compound, space group, case, functional, remark, result
AgCuAl₂, No. 156, "In at the Al position (next to 3 Ag and 9 Al), 1/18 substitution", DFT-HSE06, -, D(E) averaged from about 0.4 eV below to about 0.4 eV above EF 0.249 states/eV per atom
La₆CN₂O₃, No. 12, "neutral vacant La site (next to 3 N and 3 O), 36-atom simulation cell, with respect to the elemental phases", r2SCAN+D3(BJ), -, defect formation enthalpy ΔHf 3.06 eV
RuRh₂, No. 164, "(112̄0) facet, 6.7 Å thick", MS-PBEl, doubtful: it includes the strain energy of another functional's geometry, specific surface energy 2.83 J/m^2
Na₂CdSnS₄, No. 82, "(100) facet, 16.1 Å thick", DFT-PBEsol, -, specific surface energy 0.36 J/m^2
NbIr₃, No. 194, "(0001) facet, 8.9 Å thick", rev-vdW-DF2, -, D(E) averaged from about 0.2 eV below to about 0.2 eV above EF 0.768 states/eV per atom
Ag₂HgGeS₂Se₂, No. 5, "neutral Se-on-S antisite, 32-atom host supercell", DFT-PBEsol, -, calculated E_LUMO − E_HOMO 0.075 eV
Ti₂Ru₄PtAl₃, No. 160, -, DFT-r2SCAN, -, calculated bandgap 0.00 eV
zinc-blende BeS, -, "Co at the Be position, 1/27 substitution", DFT-r2SCAN, -, substitutional energy 1.76 eV
Ru₅Pt₇, No. 8, "Au at the Pt position (site 1 of 7), 1/21 substitution", DFT-r2SCAN, -, D(E) averaged from about 0.4 eV below to about 0.4 eV above EF 0.995 states/eV per atom
CdZn₄SeTe₄, No. 160, "(112̄0) facet, 8.6 Å thick", DFT-HSE06, -, calculated bandgap 2.49 eV
Sr2Au6Ge3, P31m, "neutral Au vacancy (3-fold site), 33-atom cell", DFT-r2SCAN, -, average outward movement of the atoms coordinating the defect site -0.029 Å; largest host-atom relaxation distance 0.073 Å
Dy₃PdIn₅, No. 189, -, DFT-HSE06, -, D(E) averaged from about 0.4 eV below to about 0.4 eV above EF 0.263 states/eV per atom; spin polarisation in the vicinity of the Fermi level 7.47 %; maximum local spin moment 5.082 Bohr magnetons